Simulation summary

NaClF<sub>6</sub> in R-3 was studied in PET-MAD-S 1.6+D3(BJ) (machine-learned potential), where its Hill shear modulus equals 7.68 GPa, its modulus of elasticity (Hill average) equals 20.98 GPa, its single-crystal elastic constant C11 equals 28.68 GPa, its single-crystal elastic constant C12 equals 19.53 GPa, its single-crystal elastic constant C13 equals 21.89 GPa and its single-crystal elastic constant C33 equals 68.30 GPa. Within SevenNet-l3i5 (machine-learned potential), Sc<sub>2</sub>PtPdGa<sub>2</sub> in P-6m2 is found to have a Hill shear modulus of 21.78 GPa, a modulus of elasticity (Hill average) of 61.51 GPa, a single-crystal elastic constant C11 of 202.2 GPa, a single-crystal elastic constant C12 of 148.4 GPa, a single-crystal elastic constant C13 of 81.04 GPa and a single-crystal elastic constant C33 of 116.9 GPa. Within vdW-DF, Cu<sub>3</sub>PSe<sub>4</sub> in I-42m is found to have a Hill shear modulus of 18.55 GPa, a modulus of elasticity (Hill average) of 49.59 GPa, a single-crystal elastic constant C11 of 67.15 GPa, a single-crystal elastic constant C12 of 43.29 GPa, a single-crystal elastic constant C13 of 43.26 GPa and a single-crystal elastic constant C33 of 62.86 GPa. CsNa<sub>2</sub>PO<sub>4</sub> in I-42m was studied in PET-MAD-S 1.6 (machine-learned potential), where its Hill shear modulus equals 18.86 GPa, its modulus of elasticity (Hill average) equals 50.32 GPa, its single-crystal elastic constant C11 equals 92.30 GPa, its single-crystal elastic constant C12 equals 41.43 GPa, its single-crystal elastic constant C13 equals 30.89 GPa and its single-crystal elastic constant C33 equals 71.05 GPa. Within SevenNet-l3i5 (machine-learned potential), Cs<sub>3</sub>SbF<sub>6</sub> in R3 is found to have a Hill shear modulus of 6.76 GPa, a modulus of elasticity (Hill average) of 18.38 GPa, a single-crystal elastic constant C11 of 35.92 GPa, a single-crystal elastic constant C12 of 22.70 GPa, a single-crystal elastic constant C13 of 14.11 GPa and a single-crystal elastic constant C33 of 27.07 GPa. the indium gallium aluminum oxide InGaAl₂O₆ in Cm was studied in SevenNet-0 (machine-learned potential) (remark: doubtful: it relaxed to a cell whose proportions differ from the given one's by over 8%), where its Hill shear modulus equals 49.49 GPa, its modulus of elasticity (Hill average) equals 133.4 GPa, its isotropic Poisson ratio (VRH) equals 0.348, its longitudinal sound speed in the polycrystalline material equals 6.471 km s⁻¹, its isotropic aggregate V<sub>S</sub> equals 3.126 km s⁻¹ and its θ<sub>D</sub> from elastic constants equals 470.8 K. HfW<sub>3</sub>C<sub>2</sub>N<sub>2</sub> in R-3m was studied in PET-OMat-S (machine-learned potential), where its Hill shear modulus equals 84.86 GPa, its modulus of elasticity (Hill average) equals 233.5 GPa, its single-crystal elastic constant C11 equals 418.4 GPa, its single-crystal elastic constant C12 equals 294.5 GPa, its single-crystal elastic constant C13 equals 245.0 GPa and its single-crystal elastic constant C33 equals 419.2 GPa. Within vdW-DF-cx, SrTiIrAl in F-43m is found to have a Hill shear modulus of 11.03 GPa, a modulus of elasticity (Hill average) of 32.06 GPa, a single-crystal elastic constant C11 of 170.8 GPa, a single-crystal elastic constant C12 of 87.55 GPa and a single-crystal elastic constant C44 of 2.45 GPa. Within PET-OMat-S (machine-learned potential), Nb9S8 in P1 is found to have a Hill shear modulus of 57.16 GPa, a modulus of elasticity (Hill average) of 145.8 GPa, an isotropic Poisson ratio (VRH) of 0.276, a longitudinal sound speed in the polycrystalline material of 5.659 km s⁻¹, an isotropic aggregate V<sub>S</sub> of 3.148 km s⁻¹ and a θ<sub>D</sub> from elastic constants of 394.6 K. Within PET-OMat-S (machine-learned potential), V<sub>3</sub>MnGa<sub>2</sub>C<sub>2</sub> in P-3m1 (P-3m1-type order, 17% pairs of dissimilar atoms) is found to have a Hill shear modulus of 109.7 GPa, a modulus of elasticity (Hill average) of 267.5 GPa, a highest Γ-point phonon frequency of the simulation cell of 686.5 1/cm, a ΔE relative to the P3m1 configuration of 0.675 meV atom⁻¹, an isotropic Poisson ratio (VRH) of 0.219 and a longitudinal sound speed in the polycrystalline material of 6.832 km s⁻¹. PbNbS3 in Pm-3m was studied in PET-MAD-S 1.6 (machine-learned potential), where its Hill shear modulus equals 24.49 GPa, its modulus of elasticity (Hill average) equals 67.73 GPa, its single-crystal elastic constant C11 equals 149.1 GPa, its single-crystal elastic constant C12 equals 69.73 GPa, its single-crystal elastic constant C44 equals 17.55 GPa and its isotropic Poisson ratio (VRH) equals 0.383. LaScPtPdZn<sub>4</sub> in Amm2 was studied in PET-OMat-S (machine-learned potential), where its Hill shear modulus equals 22.16 GPa, its modulus of elasticity (Hill average) equals 60.97 GPa, its isotropic Poisson ratio (VRH) equals 0.376, its longitudinal sound speed in the polycrystalline material equals 3.679 km s⁻¹, its isotropic aggregate V<sub>S</sub> equals 1.640 km s⁻¹ and its θ<sub>D</sub> from elastic constants equals 207.1 K. Ti<sub>2</sub>NbSn in Cmcm was studied in MACE-MPA-0 (machine-learned potential), where its Hill shear modulus equals 58.76 GPa, its modulus of elasticity (Hill average) equals 153.5 GPa, its isotropic Poisson ratio (VRH) equals 0.306, its longitudinal sound speed in the polycrystalline material equals 5.446 km s⁻¹, its isotropic aggregate V<sub>S</sub> equals 2.878 km s⁻¹ and its θ<sub>D</sub> from elastic constants equals 365.6 K. Co6CuNi5 in Immm was studied in EAM (force field), where its Hill shear modulus equals 72.13 GPa, its modulus of elasticity (Hill average) equals 190.4 GPa, its isotropic Poisson ratio (VRH) equals 0.320, its longitudinal sound speed in the polycrystalline material equals 5.544 km s⁻¹, its isotropic aggregate V<sub>S</sub> equals 2.853 km s⁻¹ and its θ<sub>D</sub> from elastic constants equals 426.4 K. Within SevenNet-0 (machine-learned potential), Zn<sub>2</sub>AgS<sub>4</sub> in Fd-3m is found to have a Hill shear modulus of 5.24 GPa, a modulus of elasticity (Hill average) of 15.31 GPa, a single-crystal elastic constant C11 of 69.75 GPa, a single-crystal elastic constant C12 of 60.43 GPa, a single-crystal elastic constant C44 of 5.68 GPa and an isotropic Poisson ratio (VRH) of 0.460. Within PET-OMat-S (machine-learned potential), Hf<sub>2</sub>Ti<sub>4</sub>PtSb in Pm is found to have a Hill shear modulus of 59.34 GPa, a modulus of elasticity (Hill average) of 153.8 GPa, an isotropic Poisson ratio (VRH) of 0.296, a longitudinal sound speed in the polycrystalline material of 4.556 km s⁻¹, an isotropic aggregate V<sub>S</sub> of 2.452 km s⁻¹ and a θ<sub>D</sub> from elastic constants of 309.8 K.